First-principles data

fluorinated anatase TiO2(101) at an F density of 10.3 per nm², ligand transfer F* + Si(CH3)4 → CH3* + SiF(CH3)3, which hands CH3 to a top Ti atom (originally bonded to 4 O and 2 F), cell area 1.16 nm²
functional: r2SCAN+rVV10
r(C-Ti) at the TS, bond formed: 2.16 Å
r(Si-F) at the TS, bond formed: 2.23 Å
Si-C separation at the saddle point (bond broken in the reaction): 2.41 Å
F-Ti separation at the saddle point (bond broken in the reaction): 1.91 Å
lower bound on the magnitude of the transition-state imaginary frequency: 135 1/cm